Computed values

1. gaseous NbF4(NHMe)⁻, doublet, anion of: tetrafluoro(methylamido)niobium: ωB97X-D3(BJ) largest F-Nb-N angle 113 degrees
2. gas-phase dissociation AlMe(acac) → AlMe + acac, acac: acetylacetonato: ωB97M-V//ωB97X-D3(BJ) (remark: not checked against measurements) bond dissociation energy at 0 K 3.86 eV